Computed values

| formula | space group | system | theory | remark | result |
|---|---|---|---|---|---|
| CoAl2 | Fd-3m | interstitial C | DFT-r2SCAN | - | binding energy of one added C atom -1.10 eV; volume that one added C atom takes up 9.5 Å³; change of the cell's net moment with one C atom added 0.00 μB |
| Ni2As | Cmc21 | C interstitial (C_i) | DFT-r2SCAN | - | binding energy of one added C atom -2.38 eV; volume that one added C atom takes up 12.1 Å³; change of the cell's net moment with one C atom added 0.00 μB |
| Pt2Ge3 | Pnma | C interstitial (C_i) | DFT-r2SCAN | - | binding energy of one added C atom -2.89 eV; volume that one added C atom takes up 7.7 Å³; change of the cell's net moment with one C atom added 0.00 μB |
| MgZn2Te3 | Cc | C interstitial (C_i) | r²SCAN+rVV10 | - | binding energy of one added C atom -4.94 eV; volume that one added C atom takes up 8.3 Å³; change of the cell's net moment with one C atom added 0.00 μB |
| Pt5Ge | C2/m | C interstitial (C_i) | DFT-r2SCAN | - | binding energy of one added C atom -1.76 eV; volume that one added C atom takes up 11.1 Å³; change of the cell's net moment with one C atom added 0.00 μB |
| Ti2GeSi3 | Pmmn | C interstitial (C_i) | DFT-r2SCAN | - | binding energy of one added C atom -2.22 eV; volume that one added C atom takes up 11.8 Å³; change of the cell's net moment with one C atom added 0.00 μB |
| Zr2TiC2 | C2/m | interstitial C | DFT-r2SCAN | - | binding energy of one added C atom 1.71 eV; volume that one added C atom takes up 2.3 Å³; change of the cell's net moment with one C atom added 0.00 μB |
| NbAsTe | Immm | C interstitial (C_i) | DFT-r2SCAN | - | binding energy of one added C atom -2.64 eV; volume that one added C atom takes up 21.3 Å³; change of the cell's net moment with one C atom added 0.00 μB |
| ZrCuSiAs-type LaMnAsO | P4/nmm | interstitial C | DFT-r2SCAN | - | binding energy of one added C atom -1.94 eV; volume that one added C atom takes up 1.4 Å³; change of the cell's net moment with one C atom added 0.00 μB |
| LaNi2ZnAl4 | Immm | interstitial C | DFT-r2SCAN | - | binding energy of one added C atom -1.89 eV; volume that one added C atom takes up 8.0 Å³; change of the cell's net moment with one C atom added 0.00 μB |
| SrNb8O14 | Pbam | interstitial C | DFT-r2SCAN | may include the filling of a band | binding energy of one added C atom -0.80 eV |
| Ta4GaC3 | P63/mmc | C interstitial (C_i) | DFT-r2SCAN | - | binding energy of one added C atom -1.43 eV; volume that one added C atom takes up 5.0 Å³; change of the cell's net moment with one C atom added 0.00 μB |
| pyrochlore Lu2Ru2O7 | - | C interstitial (C_i) | DFT-r2SCAN | may include the filling of a band | binding energy of one added C atom -2.76 eV |
| In8As7P | F-43m | interstitial C | r²SCAN+rVV10 | - | binding energy of one added C atom -4.22 eV; volume that one added C atom takes up 20.3 Å³; change of the cell's net moment with one C atom added 1.93 μB |
| Rh2Pd3 | R-3m | interstitial C | DFT-r2SCAN | - | binding energy of one added C atom -0.54 eV; volume that one added C atom takes up 10.3 Å³; change of the cell's net moment with one C atom added 12.27 μB |
| Pd5Ge2 | C2/c | C interstitial (C_i) | DFT-r2SCAN | - | binding energy of one added C atom -2.25 eV; volume that one added C atom takes up 9.0 Å³; change of the cell's net moment with one C atom added 0.00 μB |
| Sc8ZrN6 | R-3 | C interstitial (C_i) | DFT-r2SCAN | - | binding energy of one added C atom 2.05 eV; volume that one added C atom takes up -0.1 Å³; change of the cell's net moment with one C atom added 0.00 μB |
| Fe6CoSi | P4/mmm | C interstitial (C_i) | DFT-r2SCAN | - | binding energy of one added C atom -1.51 eV; volume that one added C atom takes up 8.4 Å³; change of the cell's net moment with one C atom added -0.77 μB |
| β-Si3N4 | - | C interstitial (C_i) | DFT-r2SCAN | with the framework broken | binding energy of one added C atom -6.35 eV |
| Y8Si11 | Imm2 | C interstitial (C_i) | DFT-PBEsol | - | binding energy of one added C atom -1.35 eV; volume that one added C atom takes up 4.2 Å³; change of the cell's net moment with one C atom added 0.00 μB |
| CoNi3Si4 | P21/m | C interstitial (C_i) | DFT-r2SCAN | - | binding energy of one added C atom -2.77 eV; volume that one added C atom takes up 8.2 Å³; change of the cell's net moment with one C atom added 0.00 μB |
| CrB-type ZrSi | - | C interstitial (C_i) | DFT-r2SCAN | - | binding energy of one added C atom -1.98 eV; volume that one added C atom takes up 7.7 Å³; change of the cell's net moment with one C atom added 0.00 μB |
| MgRu2O6 | P42/mnm | C interstitial (C_i) | DFT-r2SCAN | may include the filling of a band, with the framework broken | binding energy of one added C atom 0.30 eV |
| Zr2Si | I4/mcm | interstitial C | DFT-r2SCAN | - | binding energy of one added C atom -0.72 eV; volume that one added C atom takes up 10.2 Å³; change of the cell's net moment with one C atom added 0.00 μB |